Relaxed structures from a DFT study of a neutral Te atom on As's site in clean GaAs(001)-β2(2×4)

They can include metastable forms and reference structures, such as a clean host or a free molecule. Learned potentials proposed many of the starting structures, and made any amorphous part.

A slab (As87Ga76H24Te, net moment 1 μB), relaxed in r2SCAN+rVV10 with the first 56 atoms held:
188
Lattice="15.9741 0 0 0 15.9741 0 0 0 27.5" pbc="T T F"
H 0.833 0 6
H 3.16 0 6
H 7.154 0 6
H 8.82 0 6
H 11.147 0 6
H 15.141 0 6
H 3.16 3.994 6
H 4.827 3.994 6
H 7.154 3.994 6
H 11.147 3.994 6
H 12.814 3.994 6
H 15.141 3.994 6
H 0.833 7.987 6
H 3.16 7.987 6
H 7.154 7.987 6
H 8.82 7.987 6
H 11.147 7.987 6
H 15.141 7.987 6
H 3.16 11.981 6
H 4.827 11.981 6
H 7.154 11.981 6
H 11.147 11.981 6
H 12.814 11.981 6
H 15.141 11.981 6
As 1.997 0 6.994
As 5.99 0 6.994
As 9.984 0 6.994
As 13.977 0 6.994
As 1.997 3.994 6.994
As 5.99 3.994 6.994
As 9.984 3.994 6.994
As 13.977 3.994 6.994
As 1.997 7.987 6.994
As 5.99 7.987 6.994
As 9.984 7.987 6.994
As 13.977 7.987 6.994
As 1.997 11.981 6.994
As 5.99 11.981 6.994
As 9.984 11.981 6.994
As 13.977 11.981 6.994
Ga 1.997 1.997 8.406
Ga 5.99 1.997 8.406
Ga 9.984 1.997 8.406
Ga 13.977 1.997 8.406
Ga 1.997 5.99 8.406
Ga 5.99 5.99 8.406
Ga 9.984 5.99 8.406
Ga 13.977 5.99 8.406
Ga 1.997 9.984 8.406
Ga 5.99 9.984 8.406
Ga 9.984 9.984 8.406
Ga 13.977 9.984 8.406
Ga 1.997 13.977 8.406
Ga 5.99 13.977 8.406
Ga 9.984 13.977 8.406
Ga 13.977 13.977 8.406
As 0.02 2.024 9.823
As 4.008 1.958 9.829
As 8.013 2.026 9.83
As 12.001 1.954 9.823
As 0.02 5.964 9.812
As 4.015 6.033 9.809
As 8.004 5.959 9.809
As 11.999 6.036 9.812
As 4.008 9.942 9.829
As 12.001 9.938 9.822
As 0.02 10.005 9.823
As 8.013 10.009 9.83
As 8.004 13.946 9.808
As 0.021 13.951 9.811
As 4.015 14.018 9.808
As 11.999 14.023 9.811
Ga 0.099 4.002 11.245
Ga 4.038 4.01 11.188
Ga 12.037 4.001 11.176
Ga 0.047 7.978 11.224
Ga 8.051 7.969 11.217
Ga 0.102 11.984 11.239
Ga 4.038 11.994 11.185
Ga 12.037 11.987 11.172
Ga 0.049 15.968 11.217
Ga 8.048 15.959 11.212
Ga 8.104 4.008 11.256
Ga 4.093 7.972 11.282
Ga 12.089 7.98 11.288
Ga 8.102 11.993 11.251
Ga 4.091 15.961 11.277
Ga 12.089 15.969 11.284
As 2.077 4.03 12.647
As 6.055 3.994 12.592
As 10.095 4.027 12.649
As 14.038 4.017 12.592
As 2.077 12.013 12.643
As 6.054 11.975 12.588
As 10.092 12.01 12.642
As 14.041 11.997 12.583
As 2.059 7.954 12.655
As 6.086 7.981 12.682
As 10.051 7.951 12.658
As 14.07 7.964 12.704
As 2.058 15.944 12.651
As 10.048 15.942 12.651
As 6.083 15.971 12.675
As 14.073 15.957 12.694
Ga 2.096 2.013 13.994
Ga 6.07 2.028 14.042
Ga 10.031 2.009 13.997
Ga 14.05 2.044 14.018
Ga 6.072 5.952 14.046
Ga 2.096 9.998 13.994
Ga 6.073 10.013 14.046
Ga 10.032 9.997 13.996
Ga 14.048 10.031 14.018
Ga 6.064 13.939 14.032
Ga 14.039 5.94 14.11
Ga 2.002 5.976 14.138
Ga 10.14 5.972 14.144
Ga 14.056 13.926 14.085
Ga 2.002 13.963 14.127
Ga 10.128 13.959 14.125
As 0.116 2.046 15.368
As 4.069 2.047 15.438
As 12.015 2.027 15.366
As 8.062 2.062 15.445
As 0.115 10.037 15.368
As 4.07 10.035 15.439
As 12.013 10.017 15.37
As 4.064 13.93 15.448
As 8.064 13.914 15.445
As 4.069 5.94 15.461
As 8.073 5.921 15.461
As 8.067 10.023 15.452
As 0.001 5.955 15.611
As 12.124 5.961 15.636
As 0.005 13.945 15.602
As 12.131 13.948 15.593
Ga 4.054 0.004 16.748
Ga 8.081 0.001 16.729
Ga 12.307 0.113 16.825
Ga 15.804 0.123 16.821
Ga 4.056 7.993 16.753
Ga 8.112 7.963 16.765
Ga 15.79 8.115 16.818
Ga 12.264 8.125 16.865
Ga 4.11 11.983 16.949
Ga 12.184 3.844 16.994
Ga 15.877 3.868 16.983
Ga 4.114 3.987 16.959
Ga 8.046 3.999 16.988
Ga 12.227 11.861 16.957
Ga 15.886 11.863 16.979
Ga 8.018 11.973 16.953
As 1.964 0.017 18.094
As 6.071 0.008 18.076
As 1.953 8.01 18.085
As 6.083 8.009 18.086
As 10.158 7.964 18.145
As 10.169 15.963 18.077
As 14.056 0.701 18.439
As 2.07 3.975 18.393
As 10.063 3.963 18.407
As 14.054 8.704 18.442
As 2.075 11.977 18.394
As 10.068 11.986 18.377
As 14.046 3.227 18.498
As 6.071 3.967 18.502
As 14.049 11.23 18.495
As 6.059 11.99 18.491
Ga 9.484 1.837 19.442
Ga 2.603 6.13 19.437
Ga 9.485 9.867 19.427
Ga 2.663 14.122 19.442
Ga 9.469 14.113 19.436
Ga 2.681 1.854 19.474
Ga 2.663 9.85 19.462
Ga 5.936 6.178 19.661
Ga 6.031 9.8 19.73
Ga 6.066 14.195 19.726
Ga 6.075 1.767 19.758
Ga 10.182 6.091 19.764
As 8.035 1.236 21.242
As 4.067 6.72 21.228
As 4.12 14.706 21.239
As 8.018 14.703 21.234
As 4.128 1.239 21.264
Te 8.025 6.783 21.3
As 4.107 9.229 21.254
As 8.005 9.445 21.262

A slab (As87Ga76H24Te, net moment 1 μB), relaxed in r2SCAN+rVV10 with the first 56 atoms held:
188
Lattice="15.9741 0 0 0 15.9741 0 0 0 27.5" pbc="T T F"
H 0.833 0 6
H 3.16 0 6
H 7.154 0 6
H 8.82 0 6
H 11.147 0 6
H 15.141 0 6
H 3.16 3.994 6
H 4.827 3.994 6
H 7.154 3.994 6
H 11.147 3.994 6
H 12.814 3.994 6
H 15.141 3.994 6
H 0.833 7.987 6
H 3.16 7.987 6
H 7.154 7.987 6
H 8.82 7.987 6
H 11.147 7.987 6
H 15.141 7.987 6
H 3.16 11.981 6
H 4.827 11.981 6
H 7.154 11.981 6
H 11.147 11.981 6
H 12.814 11.981 6
H 15.141 11.981 6
As 1.997 0 6.994
As 5.99 0 6.994
As 9.984 0 6.994
As 13.977 0 6.994
As 1.997 3.994 6.994
As 5.99 3.994 6.994
As 9.984 3.994 6.994
As 13.977 3.994 6.994
As 1.997 7.987 6.994
As 5.99 7.987 6.994
As 9.984 7.987 6.994
As 13.977 7.987 6.994
As 1.997 11.981 6.994
As 5.99 11.981 6.994
As 9.984 11.981 6.994
As 13.977 11.981 6.994
Ga 1.997 1.997 8.406
Ga 5.99 1.997 8.406
Ga 9.984 1.997 8.406
Ga 13.977 1.997 8.406
Ga 1.997 5.99 8.406
Ga 5.99 5.99 8.406
Ga 9.984 5.99 8.406
Ga 13.977 5.99 8.406
Ga 1.997 9.984 8.406
Ga 5.99 9.984 8.406
Ga 9.984 9.984 8.406
Ga 13.977 9.984 8.406
Ga 1.997 13.977 8.406
Ga 5.99 13.977 8.406
Ga 9.984 13.977 8.406
Ga 13.977 13.977 8.406
As 0.021 2.021 9.821
As 4.008 1.958 9.829
As 8.013 2.025 9.829
As 12 1.953 9.822
As 0.02 5.966 9.812
As 4.015 6.034 9.809
As 8.004 5.961 9.809
As 11.999 6.037 9.811
As 4.008 9.944 9.829
As 12.001 9.94 9.823
As 0.02 10.007 9.822
As 8.013 10.011 9.83
As 0.02 13.947 9.812
As 8.004 13.944 9.809
As 4.015 14.018 9.809
As 11.999 14.022 9.811
Ga 0.102 4 11.238
Ga 4.038 4.01 11.185
Ga 12.037 4.002 11.172
Ga 0.047 7.981 11.224
Ga 8.051 7.973 11.216
Ga 0.098 11.982 11.245
Ga 4.038 11.994 11.188
Ga 12.037 11.987 11.175
Ga 0.05 15.965 11.217
Ga 8.048 15.958 11.212
Ga 8.102 4.008 11.251
Ga 4.093 7.974 11.282
Ga 12.089 7.982 11.287
Ga 8.104 11.992 11.256
Ga 4.092 15.96 11.278
Ga 12.089 15.968 11.285
As 2.077 4.027 12.644
As 6.055 3.998 12.589
As 10.092 4.029 12.643
As 14.042 4.013 12.582
As 2.076 12.01 12.647
As 6.055 11.979 12.592
As 10.095 12.012 12.648
As 14.038 11.994 12.592
As 2.059 7.954 12.655
As 6.086 7.985 12.682
As 10.051 7.956 12.657
As 14.069 7.972 12.704
As 2.059 15.938 12.651
As 10.048 15.939 12.651
As 6.084 15.969 12.676
As 14.074 15.955 12.694
Ga 2.096 2.008 13.989
Ga 6.064 2.03 14.033
Ga 10.034 2.011 13.987
Ga 14.056 2.044 14.012
Ga 6.074 5.956 14.046
Ga 2.095 9.996 14
Ga 6.07 10.017 14.048
Ga 10.046 9.998 14.003
Ga 14.038 10.031 14.036
Ga 6.072 13.94 14.042
Ga 14.05 5.938 14.09
Ga 2.002 5.974 14.133
Ga 10.126 5.973 14.134
Ga 14.051 13.928 14.089
Ga 2.002 13.958 14.133
Ga 10.125 13.96 14.135
As 0.119 2.044 15.368
As 4.067 2.038 15.433
As 12.018 2.03 15.358
As 8.061 2.055 15.43
As 0.114 10.033 15.375
As 4.07 10.028 15.446
As 8.071 10.047 15.445
As 12.009 10.016 15.401
As 4.067 5.933 15.455
As 8.071 5.947 15.47
As 4.066 13.921 15.453
As 8.066 13.905 15.462
As 0.001 5.954 15.604
As 12.128 5.959 15.602
As 0.002 13.941 15.605
As 12.13 13.95 15.598
Ga 8.08 0 16.729
Ga 4.054 15.971 16.749
Ga 12.305 0.121 16.821
Ga 15.805 0.121 16.821
Ga 4.054 7.982 16.753
Ga 8.114 8.015 16.767
Ga 15.785 8.108 16.822
Ga 4.11 3.978 16.949
Ga 12.27 8.085 16.862
Ga 12.226 3.865 16.956
Ga 15.887 3.87 16.978
Ga 8.018 3.988 16.953
Ga 12.188 11.878 16.993
Ga 15.872 11.86 16.985
Ga 4.113 11.975 16.959
Ga 8.047 11.96 16.99
As 1.964 0.009 18.096
As 10.169 0.035 18.076
As 1.952 7.992 18.087
As 6.082 7.969 18.085
As 10.161 8.037 18.145
As 6.072 15.97 18.076
As 14.056 0.708 18.434
As 2.076 3.971 18.395
As 10.068 3.96 18.377
As 14.048 8.696 18.447
As 2.069 11.972 18.395
As 10.066 11.981 18.409
As 14.049 3.233 18.491
As 6.061 3.962 18.491
As 14.038 11.223 18.502
As 6.07 11.987 18.501
Ga 2.646 6.121 19.433
Ga 9.507 6.104 19.396
Ga 2.666 14.115 19.445
Ga 9.506 14.13 19.413
Ga 2.682 1.848 19.471
Ga 9.453 1.856 19.465
Ga 2.622 9.84 19.468
Ga 6.068 1.765 19.744
Ga 6.034 6.161 19.712
Ga 5.936 9.783 19.676
Ga 6.077 14.193 19.741
Ga 10.174 9.877 19.794
As 8.017 6.503 21.234
As 4.103 6.714 21.23
As 4.123 14.706 21.241
As 8.045 14.705 21.217
As 4.129 1.239 21.262
As 8.012 1.238 21.257
As 4.078 9.223 21.252
Te 8.02 9.163 21.317

A slab (As87Ga76H24Te, net moment 1 μB), relaxed in r2SCAN+rVV10 with the first 56 atoms held:
188
Lattice="15.9741 0 0 0 15.9741 0 0 0 27.5" pbc="T T F"
H 0.833 0 6
H 3.16 0 6
H 7.154 0 6
H 8.82 0 6
H 11.147 0 6
H 15.141 0 6
H 3.16 3.994 6
H 4.827 3.994 6
H 7.154 3.994 6
H 11.147 3.994 6
H 12.814 3.994 6
H 15.141 3.994 6
H 0.833 7.987 6
H 3.16 7.987 6
H 7.154 7.987 6
H 8.82 7.987 6
H 11.147 7.987 6
H 15.141 7.987 6
H 3.16 11.981 6
H 4.827 11.981 6
H 7.154 11.981 6
H 11.147 11.981 6
H 12.814 11.981 6
H 15.141 11.981 6
As 1.997 0 6.994
As 5.99 0 6.994
As 9.984 0 6.994
As 13.977 0 6.994
As 1.997 3.994 6.994
As 5.99 3.994 6.994
As 9.984 3.994 6.994
As 13.977 3.994 6.994
As 1.997 7.987 6.994
As 5.99 7.987 6.994
As 9.984 7.987 6.994
As 13.977 7.987 6.994
As 1.997 11.981 6.994
As 5.99 11.981 6.994
As 9.984 11.981 6.994
As 13.977 11.981 6.994
Ga 1.997 1.997 8.406
Ga 5.99 1.997 8.406
Ga 9.984 1.997 8.406
Ga 13.977 1.997 8.406
Ga 1.997 5.99 8.406
Ga 5.99 5.99 8.406
Ga 9.984 5.99 8.406
Ga 13.977 5.99 8.406
Ga 1.997 9.984 8.406
Ga 5.99 9.984 8.406
Ga 9.984 9.984 8.406
Ga 13.977 9.984 8.406
Ga 1.997 13.977 8.406
Ga 5.99 13.977 8.406
Ga 9.984 13.977 8.406
Ga 13.977 13.977 8.406
As 0.019 2.019 9.822
As 4.008 1.957 9.83
As 8.013 2.024 9.831
As 12.002 1.953 9.822
As 0.02 5.963 9.812
As 4.015 6.031 9.809
As 8.004 5.958 9.809
As 12 6.036 9.812
As 4.008 9.942 9.829
As 12.001 9.938 9.823
As 0.019 10.006 9.823
As 8.013 10.01 9.83
As 8.004 13.948 9.808
As 0.019 13.954 9.81
As 4.016 14.021 9.808
As 12 14.028 9.81
Ga 0.098 3.995 11.241
Ga 4.035 4.008 11.19
Ga 12.046 3.999 11.173
Ga 0.049 7.978 11.224
Ga 8.051 7.969 11.214
Ga 0.096 11.988 11.235
Ga 4.037 11.996 11.182
Ga 12.044 11.991 11.166
Ga 0.05 15.967 11.225
Ga 8.048 15.958 11.216
Ga 8.099 4.007 11.256
Ga 4.084 7.971 11.281
Ga 12.096 7.979 11.288
Ga 8.101 11.995 11.25
Ga 4.092 15.961 11.282
Ga 12.091 15.971 11.29
As 2.07 4.017 12.643
As 6.052 3.992 12.597
As 10.099 4.017 12.637
As 14.042 4.015 12.594
As 2.072 12.022 12.633
As 6.053 11.978 12.588
As 10.099 12.025 12.632
As 14.04 11.997 12.586
As 2.056 7.95 12.66
As 6.082 7.979 12.677
As 10.052 7.952 12.655
As 14.074 7.964 12.708
As 2.061 15.944 12.658
As 10.048 15.945 12.658
As 6.086 15.97 12.681
As 14.072 15.96 12.704
Ga 2.099 2.009 14.009
Ga 10.033 2.013 14.005
Ga 14.059 2.048 14.032
Ga 6.053 5.956 14.046
Ga 2.08 10.011 13.979
Ga 6.057 10.008 14.034
Ga 10.052 10.012 13.973
Ga 14.058 10.031 14.024
Ga 6.063 13.938 14.041
Ga 6.057 2.027 14.052
Ga 14.07 5.937 14.113
Ga 1.978 5.957 14.134
Ga 10.148 5.958 14.121
Ga 14.053 13.926 14.091
Ga 2.003 13.961 14.132
Ga 10.129 13.963 14.133
As 12.014 2.034 15.378
As 0.12 2.054 15.384
As 8.058 2.064 15.45
As 8.078 5.895 15.44
As 0.119 10.031 15.378
As 4.052 10.045 15.428
As 12.015 10.021 15.373
As 8.075 10.072 15.416
As 4.069 2.057 15.455
As 4.045 5.9 15.456
As 4.067 13.92 15.457
As 8.066 13.917 15.455
As 0.007 5.953 15.641
As 12.133 5.958 15.615
As 0.003 13.943 15.601
As 12.127 13.952 15.606
Ga 8.263 7.989 16.626
Ga 4.046 0.003 16.748
Ga 8.075 0.005 16.744
Ga 3.821 7.975 16.666
Ga 12.305 0.121 16.84
Ga 15.807 0.12 16.822
Ga 12.33 8.109 16.833
Ga 15.842 8.124 16.864
Ga 12.235 3.865 16.986
Ga 15.945 3.857 17.036
Ga 4.072 3.986 17.024
Ga 8.015 3.985 17.006
Ga 12.228 11.862 16.97
Ga 15.893 11.865 16.978
Ga 4.1 11.976 16.97
Ga 8.027 11.986 16.98
As 6.064 0.008 18.079
As 10.162 0.019 18.097
Te 6.06 7.984 18.073
As 10.207 7.997 18.126
As 1.959 15.971 18.093
As 1.929 7.941 18.194
As 14.06 0.7 18.445
As 10.068 3.979 18.417
As 14.06 8.709 18.447
As 2.068 11.969 18.406
As 10.068 11.981 18.406
As 14.059 3.226 18.51
As 2.077 4.007 18.463
As 6.055 3.976 18.543
As 14.054 11.234 18.497
As 6.066 11.996 18.514
Ga 2.655 1.857 19.444
Ga 2.661 14.113 19.445
Ga 9.451 1.853 19.486
Ga 9.497 6.118 19.473
Ga 2.678 9.84 19.457
Ga 9.464 9.859 19.467
Ga 9.468 14.128 19.453
Ga 6.064 14.205 19.736
Ga 6.055 1.767 19.761
Ga 2.182 6.124 19.875
Ga 6.018 6.08 19.94
Ga 6.068 9.902 19.918
As 4.1 1.238 21.244
As 4.114 14.707 21.24
As 8.002 1.239 21.273
As 8.062 6.728 21.274
As 4.092 6.766 21.326
As 8.059 9.239 21.292
As 4.098 9.269 21.299
As 8.012 14.706 21.25

A slab (As87Ga76H24Te, net moment 1 μB), relaxed in r2SCAN+rVV10 with the first 56 atoms held:
188
Lattice="15.9741 0 0 0 15.9741 0 0 0 27.5" pbc="T T F"
H 0.833 0 6
H 3.16 0 6
H 7.154 0 6
H 8.82 0 6
H 11.147 0 6
H 15.141 0 6
H 3.16 3.994 6
H 4.827 3.994 6
H 7.154 3.994 6
H 11.147 3.994 6
H 12.814 3.994 6
H 15.141 3.994 6
H 0.833 7.987 6
H 3.16 7.987 6
H 7.154 7.987 6
H 8.82 7.987 6
H 11.147 7.987 6
H 15.141 7.987 6
H 3.16 11.981 6
H 4.827 11.981 6
H 7.154 11.981 6
H 11.147 11.981 6
H 12.814 11.981 6
H 15.141 11.981 6
As 1.997 0 6.994
As 5.99 0 6.994
As 9.984 0 6.994
As 13.977 0 6.994
As 1.997 3.994 6.994
As 5.99 3.994 6.994
As 9.984 3.994 6.994
As 13.977 3.994 6.994
As 1.997 7.987 6.994
As 5.99 7.987 6.994
As 9.984 7.987 6.994
As 13.977 7.987 6.994
As 1.997 11.981 6.994
As 5.99 11.981 6.994
As 9.984 11.981 6.994
As 13.977 11.981 6.994
Ga 1.997 1.997 8.406
Ga 5.99 1.997 8.406
Ga 9.984 1.997 8.406
Ga 13.977 1.997 8.406
Ga 1.997 5.99 8.406
Ga 5.99 5.99 8.406
Ga 9.984 5.99 8.406
Ga 13.977 5.99 8.406
Ga 1.997 9.984 8.406
Ga 5.99 9.984 8.406
Ga 9.984 9.984 8.406
Ga 13.977 9.984 8.406
Ga 1.997 13.977 8.406
Ga 5.99 13.977 8.406
Ga 9.984 13.977 8.406
Ga 13.977 13.977 8.406
As 0.019 2.02 9.822
As 4.008 1.957 9.83
As 8.013 2.025 9.831
As 12.001 1.951 9.822
As 0.02 5.963 9.812
As 4.015 6.031 9.809
As 8.004 5.958 9.81
As 12 6.035 9.812
As 4.008 9.943 9.829
As 12.001 9.939 9.823
As 0.02 10.006 9.823
As 8.013 10.01 9.83
As 8.003 13.948 9.808
As 0.019 13.956 9.811
As 4.015 14.021 9.807
As 12 14.027 9.81
Ga 0.093 3.997 11.241
Ga 4.041 4.008 11.188
Ga 12.041 3.997 11.173
Ga 0.044 7.977 11.224
Ga 8.057 7.969 11.215
Ga 0.095 11.989 11.235
Ga 4.039 11.996 11.182
Ga 8.102 11.994 11.25
Ga 12.043 11.991 11.167
Ga 0.048 15.969 11.226
Ga 8.048 15.959 11.217
Ga 8.104 4.007 11.257
Ga 4.09 7.971 11.28
Ga 12.091 7.98 11.288
Ga 4.092 15.96 11.282
Ga 12.089 15.969 11.29
As 2.071 4.018 12.637
As 6.055 3.992 12.597
As 10.1 4.016 12.643
As 14.038 4.015 12.594
As 2.072 12.026 12.633
As 6.054 11.978 12.588
As 10.098 12.022 12.633
As 14.041 11.998 12.586
As 10.053 7.949 12.66
As 2.057 7.953 12.655
As 6.087 7.979 12.678
As 14.069 7.964 12.708
As 2.061 15.946 12.658
As 10.048 15.943 12.657
As 6.084 15.97 12.681
As 14.071 15.96 12.703
Ga 2.098 2.014 14.005
Ga 10.032 2.008 14.008
Ga 14.044 2.048 14.032
Ga 6.079 5.956 14.046
Ga 2.08 10.012 13.974
Ga 6.073 10.009 14.034
Ga 10.052 10.011 13.978
Ga 14.045 10.031 14.024
Ga 6.068 13.938 14.04
Ga 6.073 2.027 14.052
Ga 14.036 5.937 14.113
Ga 1.985 5.959 14.121
Ga 10.155 5.956 14.134
Ga 14.053 13.926 14.091
Ga 2.004 13.964 14.133
Ga 10.129 13.96 14.132
As 0.117 2.05 15.377
As 12.011 2.038 15.384
As 4.055 5.906 15.441
As 0.116 10.036 15.371
As 12.013 10.015 15.379
As 4.057 10.062 15.418
As 8.08 10.056 15.426
As 4.073 2.055 15.451
As 8.062 2.067 15.455
As 8.088 5.89 15.454
As 4.067 13.927 15.456
As 8.066 13.911 15.456
As 0 5.953 15.615
As 12.126 5.958 15.642
As 0.006 13.947 15.606
As 12.13 13.948 15.601
Ga 3.87 7.99 16.64
Ga 8.087 0.003 16.737
Ga 8.312 7.975 16.652
Ga 4.057 0.005 16.755
Ga 12.301 0.116 16.832
Ga 15.803 0.125 16.829
Ga 15.779 8.113 16.821
Ga 12.266 8.12 16.875
Ga 12.163 3.853 17.027
Ga 15.873 3.869 16.996
Ga 4.12 3.985 16.998
Ga 8.063 3.986 17.032
Ga 12.215 11.861 16.969
Ga 15.882 11.866 16.979
Ga 4.109 11.986 16.972
Ga 8.036 11.976 16.978
As 1.966 0.019 18.1
As 6.074 0.009 18.079
As 1.92 7.999 18.13
Te 6.081 7.986 18.072
As 10.17 15.97 18.09
As 10.198 7.939 18.19
As 14.055 0.7 18.444
As 2.071 3.979 18.415
As 14.055 8.709 18.447
As 2.071 11.981 18.404
As 10.071 11.969 18.408
As 14.043 3.225 18.51
As 6.078 3.977 18.542
As 10.062 4.007 18.465
As 14.049 11.233 18.496
As 6.067 11.997 18.514
Ga 9.481 1.857 19.444
Ga 9.474 14.113 19.445
Ga 2.685 1.853 19.486
Ga 2.643 6.118 19.468
Ga 9.458 9.839 19.457
Ga 2.671 9.86 19.468
Ga 2.667 14.129 19.452
Ga 6.073 14.205 19.737
Ga 6.082 1.767 19.761
Ga 6.117 6.08 19.939
Ga 9.949 6.127 19.875
Ga 6.07 9.902 19.917
As 8.037 1.239 21.245
As 4.125 14.706 21.249
As 8.022 14.707 21.242
As 4.136 1.238 21.272
As 4.073 6.73 21.271
As 8.041 6.766 21.329
As 4.078 9.24 21.291
As 8.039 9.269 21.301

A slab (As87Ga76H24Te, net moment 1 μB), relaxed in r2SCAN+rVV10 with the first 56 atoms held:
188
Lattice="15.9741 0 0 0 15.9741 0 0 0 27.5" pbc="T T F"
H 0.833 0 6
H 3.16 0 6
H 7.154 0 6
H 8.82 0 6
H 11.147 0 6
H 15.141 0 6
H 3.16 3.994 6
H 4.827 3.994 6
H 7.154 3.994 6
H 11.147 3.994 6
H 12.814 3.994 6
H 15.141 3.994 6
H 0.833 7.987 6
H 3.16 7.987 6
H 7.154 7.987 6
H 8.82 7.987 6
H 11.147 7.987 6
H 15.141 7.987 6
H 3.16 11.981 6
H 4.827 11.981 6
H 7.154 11.981 6
H 11.147 11.981 6
H 12.814 11.981 6
H 15.141 11.981 6
As 1.997 0 6.994
As 5.99 0 6.994
As 9.984 0 6.994
As 13.977 0 6.994
As 1.997 3.994 6.994
As 5.99 3.994 6.994
As 9.984 3.994 6.994
As 13.977 3.994 6.994
As 1.997 7.987 6.994
As 5.99 7.987 6.994
As 9.984 7.987 6.994
As 13.977 7.987 6.994
As 1.997 11.981 6.994
As 5.99 11.981 6.994
As 9.984 11.981 6.994
As 13.977 11.981 6.994
Ga 1.997 1.997 8.406
Ga 5.99 1.997 8.406
Ga 9.984 1.997 8.406
Ga 13.977 1.997 8.406
Ga 1.997 5.99 8.406
Ga 5.99 5.99 8.406
Ga 9.984 5.99 8.406
Ga 13.977 5.99 8.406
Ga 1.997 9.984 8.406
Ga 5.99 9.984 8.406
Ga 9.984 9.984 8.406
Ga 13.977 9.984 8.406
Ga 1.997 13.977 8.406
Ga 5.99 13.977 8.406
Ga 9.984 13.977 8.406
Ga 13.977 13.977 8.406
As 0.019 2.021 9.822
As 4.007 1.956 9.827
As 8.014 2.025 9.831
As 12 1.953 9.824
As 0.02 5.963 9.812
As 4.015 6.032 9.808
As 8.004 5.957 9.809
As 11.999 6.035 9.812
As 4.008 9.942 9.828
As 12.001 9.939 9.823
As 0.02 10.006 9.822
As 8.014 10.01 9.83
As 8.005 13.948 9.808
As 0.02 13.955 9.811
As 4.015 14.022 9.806
As 11.999 14.025 9.812
Ga 0.101 3.998 11.242
Ga 4.036 4.007 11.184
Ga 12.035 4 11.178
Ga 0.05 7.977 11.224
Ga 8.046 7.969 11.214
Ga 0.106 11.987 11.235
Ga 4.037 11.997 11.179
Ga 12.037 11.988 11.171
Ga 0.047 15.969 11.225
Ga 8.048 15.959 11.217
Ga 8.104 4.006 11.257
Ga 4.093 7.972 11.281
Ga 12.093 7.98 11.286
Ga 8.102 11.994 11.25
Ga 4.091 15.962 11.28
Ga 12.087 15.97 11.29
As 2.077 4.027 12.645
As 6.052 3.987 12.587
As 14.04 4.008 12.587
As 2.078 12.017 12.639
As 6.052 11.982 12.581
As 10.094 12.012 12.644
As 14.045 12.005 12.577
As 10.094 4.025 12.654
As 10.05 7.948 12.653
As 2.061 7.953 12.655
As 6.086 7.98 12.683
As 14.072 7.963 12.705
As 2.058 15.946 12.654
As 10.048 15.943 12.66
As 6.083 15.972 12.679
As 14.068 15.959 12.705
Ga 2.098 2.014 14
Ga 6.068 2.028 14.048
Ga 10.028 2.01 14.011
Ga 14.046 2.047 14.033
Ga 6.062 5.942 14.04
Ga 2.104 10.002 13.987
Ga 6.061 10.021 14.034
Ga 10.03 9.991 13.986
Ga 14.064 10.039 14.006
Ga 6.062 13.94 14.035
Ga 14.054 5.928 14.099
Ga 2.008 5.971 14.136
Ga 10.132 5.976 14.142
Ga 14.055 13.925 14.092
Ga 2.005 13.964 14.128
Ga 10.125 13.958 14.134
As 12.01 2.038 15.386
As 0.117 2.05 15.375
As 4.069 2.052 15.444
As 0.125 10.041 15.364
As 4.07 10.033 15.439
As 12.02 10.033 15.355
As 8.061 10.05 15.437
As 8.058 2.07 15.454
As 4.068 5.936 15.462
As 8.064 5.899 15.459
As 4.064 13.929 15.451
As 8.06 13.914 15.451
As 0.008 5.949 15.609
As 12.132 5.933 15.622
As 0.007 13.947 15.603
As 12.128 13.944 15.605
Ga 4.055 0.006 16.749
Ga 8.074 0.004 16.732
Ga 7.953 7.975 16.684
Ga 12.304 0.115 16.835
Ga 15.807 0.125 16.827
Ga 4.045 7.99 16.753
Ga 12.419 8.111 16.759
Ga 15.838 8.113 16.811
Ga 12.168 3.841 17.045
Ga 15.887 3.868 16.998
Ga 4.123 3.99 16.975
Ga 8.031 3.99 17.026
Ga 12.235 11.855 16.973
Ga 15.903 11.867 16.978
Ga 4.111 11.98 16.953
Ga 7.999 11.982 16.972
As 1.965 0.019 18.096
As 6.068 0.01 18.08
As 1.966 7.997 18.099
As 6.036 7.992 18.118
As 10.163 15.966 18.079
Te 10.155 7.928 18.226
As 14.058 0.698 18.445
As 2.077 3.982 18.403
As 14.091 8.7 18.431
As 2.078 11.974 18.397
As 10.053 11.996 18.4
As 14.054 3.223 18.516
As 6.061 3.994 18.531
As 10.04 3.989 18.463
As 14.066 11.223 18.495
As 6.05 11.981 18.509
Ga 9.471 1.84 19.438
Ga 2.661 14.123 19.444
Ga 9.456 14.13 19.445
Ga 2.681 1.858 19.476
Ga 2.636 6.126 19.467
Ga 2.661 9.847 19.47
Ga 9.344 10.003 19.606
Ga 6.062 14.195 19.73
Ga 6.073 1.781 19.753
Ga 6.078 6.198 19.767
Ga 6.028 9.788 19.764
Ga 9.917 5.945 20.127
As 8.027 1.241 21.241
As 4.089 6.725 21.25
As 4.116 14.707 21.241
As 8.008 14.709 21.243
As 4.128 1.24 21.263
As 4.087 9.234 21.273
As 7.9 6.761 21.359
As 7.917 9.251 21.353
